Calculated properties

IrSi(100) surface (P21/c, No. 14), 8.4 Å slab | PBEsol | DOS within ~0.2 eV of EF: 0.463 states/eV per atom
L12 TiRh3(111) surface, 11.0 Å slab | r²SCAN+SOC | DOS within ~0.2 eV of EF: 0.949 states/eV per atom
Fe5Co4Pd (P4/m) | PBEsol | DOS within ~0.2 eV of EF: 0.933 states/eV per atom | spin polarization P close to the Fermi level: -68.89 % | Hill-averaged shear modulus GH: 62.95 GPa | isotropic Young's modulus in the Voigt–Reuss–Hill (VRH) scheme: 171.3 GPa | elastic stiffness coefficient c11: 316.4 GPa | elastic stiffness coefficient c12: 120.5 GPa
MnAu3, (100) film, about 8 Å thick, with Pd for the outermost Au | r²SCAN | DOS within ~0.2 eV of EF: 0.334 states/eV per atom | spin polarization P close to the Fermi level: -4.53 % | highest spin magnetic moment among all atomic sites: 4.522 μB